With r²SCAN, we obtain for a neutral Y-site vacancy (V_Y) in trigonal Ag3Au2Y3 [P31m] (24-atom simulation cell) an average DOS within approximately ±0.4 eV of the Fermi level of 0.603 states/eV per atom.

With BEEF-vdW, we obtain for I substituting for S (site 6 of 7) in Ta3WS7Se [Cm] (1 in 21) an average DOS within approximately ±0.4 eV of the Fermi level of 0.504 states/eV per atom.

With mBEEF, we obtain for a neutral Ta-site vacancy (V_Ta) in rhombohedral TaTi3C2N2 [R-3m] (32-atom simulation cell) an average DOS within approximately ±0.4 eV of the Fermi level of 0.305 states/eV per atom.

Calculations on substitutional Ga on the Si site (Ga_Si) (site 5 of 5) in monoclinic W3Si5C8 [Cm] (1 out of 10) with AM05 yield an average DOS within approximately ±0.4 eV of the Fermi level of 0.211 states/eV per atom.

With LDA, we obtain for rhombohedral AlMo2C [R3m] an average DOS within approximately ±0.4 eV of the Fermi level of 0.590 states/eV per atom.

With LAK, we obtain for rhombohedral In2TeSe [R-3m] an average DOS within approximately ±0.4 eV of the Fermi level of 0.436 states/eV per atom.

Calculations on orthorhombic AlPd5Sc2 [Pbam] with HSE12 yield an average DOS within approximately ±0.4 eV of the Fermi level of 0.379 states/eV per atom.

With HSE06, we obtain for tetragonal AlRh4Ca2Si3 [P-4m2] an average DOS within approximately ±0.4 eV of the Fermi level of 0.326 states/eV per atom.

With HISS, we obtain for a neutral Hf-on-Pt antisite defect (Hf_Pt) (site 3 of 4) in tetragonal BiPt9Hf2 [P4/mmm] (24-atom simulation cell) an average DOS within approximately ±0.4 eV of the Fermi level of 0.361 states/eV per atom.

With vdW-DF3-opt1, we obtain for Y3CuAg2Al3 [P-62m] an average DOS within approximately ±0.4 eV of the Fermi level of 0.561 states/eV per atom.

Calculations on substitutional B on the C site (B_C) (site 1 of 3) in orthorhombic TaZrCrC3 [Imm2] (1 out of 15) with PBEsol yield an average DOS within approximately ±0.4 eV of the Fermi level of 0.472 states/eV per atom, a spin polarization P close to the Fermi level of 34.58 %, a net magnetic moment of the simulation cell (spin only) of 8.568 μ_B and a highest spin magnetic moment among all atomic sites of 1.769 μ_B.

With LDA, we obtain for Sb substituting for Ir in CaIrO3 [P6322] (1 in 6) an average DOS within approximately ±0.4 eV of the Fermi level of 0.375 states/eV per atom.

Calculations on substitutional Co on the Ru site (Co_Ru) (next to 8 Al, 2 Ni and 4 Ru) in tetragonal Al7Ni2Ru5 [P4/mmm] (10% Co substitution) with PBEsol yield an average DOS within approximately ±0.4 eV of the Fermi level of 0.538 states/eV per atom.

Calculations on a neutral N interstitial in BaLaTi2O6 [P4/mmm] (30-atom cell) with r²SCAN yield an average DOS within approximately ±0.4 eV of the Fermi level of 0.240 states/eV per atom.

With PBEsol, we obtain for hexagonal Ga3FeNb2 [P6_3/mmc] an average DOS within approximately ±0.4 eV of the Fermi level of 0.682 states/eV per atom, a spin polarization P close to the Fermi level of -9.14 % and a highest spin magnetic moment among all atomic sites of 1.001 μ_B.

Calculations on substitutional Al on the In site (Al_In) (site 1 of 3) in hexagonal In2Pt3 [P6_3/mmc] (1 out of 16) with PBEsol (remark: doubtful) yield an average DOS within approximately ±0.4 eV of the Fermi level of 0.215 states/eV per atom.

With SCAN+rVV10, we obtain for trigonal Sn2PtSc6 [P31m] an average DOS within approximately ±0.4 eV of the Fermi level of 1.157 states/eV per atom.

With HSE06+D3(BJ), we obtain for a neutral S-site vacancy (V_S) (next to 1 Pt and 2 Sn) in monoclinic PtSn2TiS8 [P2/m] (24-atom simulation cell) an average DOS within approximately ±0.4 eV of the Fermi level of 0.105 states/eV per atom.

Calculations on orthorhombic Sc3Ge4 [Cmcm] with HISS yield an average DOS within approximately ±0.4 eV of the Fermi level of 0.253 states/eV per atom.

Calculations on a neutral As-site vacancy (V_As) in tetragonal AuGeAs2 [I-42d] (32-atom simulation cell) with HSE06 yield an average DOS within approximately ±0.4 eV of the Fermi level of 0.356 states/eV per atom.

Calculations on hexagonal CuAuBa2As2 [P-6m2] with TM yield an average DOS within approximately ±0.4 eV of the Fermi level of 0.197 states/eV per atom.

With TASK, we obtain for substitutional Hf on the Zr site (Hf_Zr) in monoclinic Zr2Ti3C2N3 [C2/m] (25% Hf substitution) an average DOS within approximately ±0.4 eV of the Fermi level of 0.298 states/eV per atom.

Calculations on substitutional Co on the Ni site (Co_Ni) in tetragonal Ni4Pd4Pt [I4/mmm] (1 out of 12) with PBEsol yield an average DOS within approximately ±0.4 eV of the Fermi level of 1.418 states/eV per atom, a spin polarization P close to the Fermi level of -53.13 %, a net magnetic moment of the simulation cell (spin only) of 15.53 μ_B and a highest spin magnetic moment among all atomic sites of 2.075 μ_B.

Calculations on tetragonal RhHf5Sb2 [I4/mcm] with r2SCAN+D3(BJ) yield an average DOS within approximately ±0.4 eV of the Fermi level of 0.892 states/eV per atom.

With SCAN+rVV10, we obtain for a neutral Sn-site vacancy (V_Sn) in tetragonal BiSn2Pd9 [P4/mmm] (24-atom simulation cell) an average DOS within approximately ±0.4 eV of the Fermi level of 0.594 states/eV per atom.

Calculations on substitutional In on the Mg site (In_Mg) in orthorhombic Mg3Sr4 [Cmmm] (1 out of 12) with r²SCAN yield an average DOS within approximately ±0.4 eV of the Fermi level of 1.000 states/eV per atom.

Calculations on orthorhombic Ni4PdLa [Cmmm] with WC yield an average DOS within approximately ±0.4 eV of the Fermi level of 1.261 states/eV per atom, a spin polarization P close to the Fermi level of -29.13 % and a highest spin magnetic moment among all atomic sites of 0.318 μ_B.

With r²SCAN, we obtain for F substituting for N (site 2 of 3) in Nb2MoN3 [P-6m2] (1 in 24) an average DOS within approximately ±0.4 eV of the Fermi level of 0.466 states/eV per atom.

Calculations on a neutral Ca-on-Au antisite defect (Ca_Au) in orthorhombic AuPtCa2 [Amm2] (24-atom simulation cell) with LDA yield an average DOS within approximately ±0.4 eV of the Fermi level of 0.446 states/eV per atom.

With r²SCAN, we obtain for substitutional Zr on the Hf site (Zr_Hf) (10-fold site) in tetragonal Ni3Hf4P8 [P-4m2] (12.5% Zr substitution) an average DOS within approximately ±0.4 eV of the Fermi level of 0.394 states/eV per atom.

Calculations on substitutional Hf on the Ti site (Hf_Ti) in cubic NiTi3 [Pm-3n] (1 out of 24) with PBEsol yield an average DOS within approximately ±0.4 eV of the Fermi level of 1.292 states/eV per atom.

Calculations on CrAu12Ag3 [P4/mmm] with r²SCAN yield an average DOS within approximately ±0.4 eV of the Fermi level of 0.321 states/eV per atom, a spin polarization P close to the Fermi level of 4.15 % and a highest spin magnetic moment among all atomic sites of 3.985 μ_B.